DFT results

| crystal | space group | case | method | phonon-limited resistivity at 77 K from the Ziman formula (r2SCAN, including any spin-orbit correction) [μΩ·cm] |
|---|---|---|---|---|
| HfSc₄N₅ | Immm | - | the Boltzmann equation for a metal (r²SCAN, scaled by Ziman's formula, with PBEsol's spin-orbit correction) | 0.50 |
| TaNbC2 | R-3m | spin-orbit: if heavy | the Boltzmann equation for a metal (r²SCAN, scaled by Ziman's formula, with PBEsol's spin-orbit correction) | 3.25 |
| ordered Hf₀.₅Ti₀.₅B₂ | P6/mmm | spin-orbit: if heavy | the Boltzmann equation for a metal (r²SCAN, scaled by Ziman's formula, with PBEsol's spin-orbit correction) | 0.32 |
| PdPtBe4 | Pmn21 | spin-orbit: if heavy | the Boltzmann equation for a metal (r²SCAN, scaled by Ziman's formula, with PBEsol's spin-orbit correction) | 2.34 |